Simulation summary

At the r2SCAN+rVV10//rev-vdW-DF2 level, cyclo[CCCHCHCH] adsorbed on Si-terminated C49-TiSi2(021) (axes a < c < b) (remark: the same calculation in rev-vdW-DF2 missed its lab check) shows a formation energy relative to CH4(g) and H2(g) of 6.23 eV.
At the PBEsol on r2SCAN geometries level, a neutral W vacancy in W2C in P-31m (remark: not checked against measurements) shows an E_f (bulk W reference) of 1.89 eV.
According to r2SCAN meta-GGA, interstitial oxygen in amorphous indium gallium zinc oxide (In:Ga:Zn = 1:1:2) (peroxide-type site, coordination in charge state 0: O_a (Ga 1.96 Å, Zn 2.06 Å), O_b (Ga 1.88 Å, Zn 1.93 Å), Fermi level: CBM, reference: ½O2) (remark: a learned potential made the glass; not checked against measurements, and a related check on crystals missed; a single hole may be bound too weakly; one site in one model) has a defect formation energy E^f[X^q] for q = -1 of -0.66 eV.
According to HISS, interstitial Cl in amorphous In-Ga-Zn oxide (In:Ga:Zn = 1:1:4) (at a site where it rests at charge -1 as a chloride ion, with Cl bonded to Zn at 2.31 Å, Zn at 2.71 Å, Fermi level at the conduction band minimum, against ½Cl2) (remark: a learned potential made the glass; not checked against measurements; one site in one model) has a defect formation energy E^f[X^q] for q = -1 of -1.83 eV.
According to RPBE//rev-vdW-DF2, SiI2N(C(CH3)(NCH(CH3)2))(CH(CH3)2) adsorbed on Si-terminated CoSi2(111) (remark: the same calculation in rev-vdW-DF2 missed its lab check) has a formation energy relative to CH4(g), NH3(g), SiH4(g), HI(g) and H2(g) of 7.33 eV.
At the RPBE//rev-vdW-DF2 level, Al* on Mo(110) (remark: the same calculation in rev-vdW-DF2 missed its lab check) shows a formation energy relative to the Al bulk phase of -0.36 eV.
According to optB88-vdW//rev-vdW-DF2, the cyclic adsorbate cyclo[C(CH2CH3)CH2CH2CHCH] on a Rh(111) slab (remark: the same calculation in rev-vdW-DF2 missed its lab check) has a formation energy relative to CH4(g) and H2(g) of 4.61 eV.
At the RPBE//rev-vdW-DF2 level, the Ir(CH2CHCH)(CO)3/Ir(111) adsorption system (remark: the same calculation in rev-vdW-DF2 missed its lab check; some starts fell apart, so it may be short-lived) shows an E_f (vs. Ir(s), CH4(g), H2O(g), H2(g)) of 8.62 eV.
At the HISS level, N on O's site in amorphous InGaZnO4 (at an O site originally bonded to Ga at 1.86 Å, Zn at 1.97 Å, In at 2.21 Å, Fermi level at the conduction band minimum, against ½N2 and ½O2) (remark: a learned potential made the glass; not checked against measurements, and a related check on crystals missed; one site in one model) shows a defect formation energy E^f[X^q] for q = +1 of 5.75 eV and a defect formation energy E^f[X^q] for q = -1 of 3.73 eV.
At the RPBE//rev-vdW-DF2 level, atomic P adsorbed on Ni/Si-terminated NiSi(010) (axes b < a < c) (remark: the same calculation in rev-vdW-DF2 missed its lab check) shows a formation energy relative to PH3(g) and H2(g) of -1.07 eV.
According to rev-vdW-DF2, SiH2F adsorbed on Si-terminated hexagonal MoSi2(10-11) (remark: this method missed its lab check; the surface itself rearranges; a pose with a barely broken bond is lower; some starts fell apart, so it may be short-lived) has a formation energy relative to HF(g), SiH4(g) and H2(g) of -1.85 eV.
At the rev-vdW-DF2 level, the SiF/W(110) adsorption system (remark: this method missed its lab check) shows a formation energy relative to HF(g), SiH4(g) and H2(g) of -2.79 eV.
According to HISS, O vacancy in the vicinity of the a-Al2O3/a-ZrO2 interface (at a depth of 5.2 Å in amorphous Al2O3 from interface 2, 3-fold coordinated by Al, E_F = E_VBM of a-ZrO2, relative to molecular O2) (remark: one site in one model; not checked against measurements) has an E^f (q = +1) of 2.37 eV and an E^f (q = 0) of 6.60 eV.
At the r2SCAN+rVV10//rev-vdW-DF2 level, SiH3 adsorbed on the mixed cobalt/silicon-terminated (100) face of CoSi already covered with 8.5 chlorine atoms per square nanometer (cell cross-section 1.17 nm^2) (remark: the same calculation in rev-vdW-DF2 missed its lab check on clean surfaces; the surface itself rearranges; the slab's lower magnetic state isn't used) shows a formation energy relative to SiH4(g) and H2(g) of -0.06 eV and a change in adsorption energy relative to the clean surface (positive = weaker binding) of 1.38 eV.
According to HISS, N on O's site in amorphous Ga-Zn oxide (Ga:Zn = 1:2) (at an O site originally bonded to Ga at 1.89 Å, Zn at 1.96 Å, Zn at 2.01 Å, Zn at 2.02 Å, Fermi level at the conduction band minimum, against ½N2 and ½O2) (remark: a learned potential made the glass; not checked against measurements, and a related check on crystals missed; a single hole may be bound too weakly; one site in one model) has a defect formation energy E^f[X^q] for q = 0 of 4.80 eV.
According to HSE06 hybrid DFT, F interstitial in amorphous In2O3 (mean over 4 sites with 3 In around the defect's anion, Fermi level at the conduction band minimum, against ½F2) (remark: a learned potential made the glass; not checked against measurements) has a defect formation energy E^f[X^q] for q = -1 of -2.95 eV.
According to r2SCAN meta-GGA, F_O in amorphous In-Zn oxide (In:Zn = 1:5) (O site whose first shell was Zn (1.96, 1.98, 2.00 Å) and In (2.23 Å), electron chemical potential at the CBM, atomic chemical potentials set by ½F2 and ½O2) (remark: a learned potential made the glass; not checked against measurements; one site in one model; in a larger cell the conduction band may take its electrons) has a defect formation energy E^f[X^q] for q = -1 of 1.30 eV.
According to DD-PBE0, a single N2 molecule in an interstitial position in amorphous 1:1 In-Ga oxide (vs. gas-phase N2, Fermi level set to the CB edge, site by a void, relaxed structure for q = 0: N2 molecule, zero metal coordination on each N) (remark: a learned potential made the glass; not checked against measurements; without dispersion; one site in one model) has a defect formation energy E^f[X^q] for q = 0 of 1.40 eV.
According to r2SCAN meta-GGA, chlorine incorporated in place of oxygen in an amorphous oxide of In, Ga and Zn in the atomic ratio 3:1:1 (where the host O had bonds of 2.07 Å to Zn and 2.12, 2.16 and 2.22 Å to In, Fermi level at the bottom of the conduction band, with respect to 1/2 Cl2 and 1/2 O2) (remark: a learned potential made the glass; not checked against measurements; one site in one model) has a defect formation energy E^f[X^q] for q = +1 of 1.86 eV.
At the HISS level, chlorine incorporated in place of oxygen in an amorphous oxide of In, Ga and Zn in the atomic ratio 1:3:2 (at an O site with original bond lengths of 1.84 and 1.85 Å (Ga–O) and 1.99 Å (Zn–O), E_F at the CBM, relative to ½Cl2 and ½O2) (remark: a learned potential made the glass; not checked against measurements; one site in one model; includes a lasting rearrangement of the glass) shows a defect formation energy E^f[X^q] for q = -1 of 2.69 eV.
At the HSE06 hybrid DFT level, N on O's site in amorphous In-Ga-Zn oxide (In:Ga:Zn = 2:2:1) (at an O site originally bonded to Ga at 1.79 Å, In at 2.10 Å, In at 2.12 Å, Fermi level at the conduction band minimum, against ½N2 and ½O2) (remark: a learned potential made the glass; not checked against measurements, and a related check on crystals missed; a single hole may be bound too weakly; one site in one model) shows a defect formation energy E^f[X^q] for q = 0 of 4.56 eV.
According to RPBE//rev-vdW-DF2, CH3C(N)NCH(CH)CH2 on the mixed aluminum/cobalt-terminated CoAl (110) surface (remark: the same calculation in rev-vdW-DF2 missed its lab check) has a formation energy relative to CH4(g), NH3(g) and H2(g) of 7.55 eV.
At the HSE06 (relaxed in HSE06) level, N on O's site in amorphous In-Ga-Zn oxide (In:Ga:Zn = 3:1:2) (at an O site originally bonded to Zn at 1.93 Å, In at 2.17 Å, Zn at 2.22 Å, In at 2.26 Å, Fermi level at the conduction band minimum, against ½N2 and ½O2) (remark: a learned potential made the glass; not checked against measurements, and a related check on crystals missed; one site in one model) shows a defect formation energy E^f[X^q] for q = +1 of 5.29 eV, a defect formation energy E^f[X^q] for q = 0 of 4.79 eV and a defect formation energy E^f[X^q] for q = -1 of 4.37 eV.
According to HSE06 (relaxed in HSE06), a single water molecule incorporated molecularly or as two hydroxyl groups in amorphous indium gallium zinc oxide (In:Ga:Zn = 2:3:1) (at a site beside a void where it rests at charge 0 as two hydroxyls, with O bonded to Ga at 2.08 Å, In at 2.20 Å, In at 2.36 Å, and O bonded to In at 2.11 Å, In at 2.22 Å, Fermi level at the conduction band minimum, against water vapour) (remark: a learned potential made the glass; not checked against measurements, and a related check on crystals missed; without dispersion; one site in one model) has a defect formation energy E^f[X^q] for q = 0 of -0.59 eV.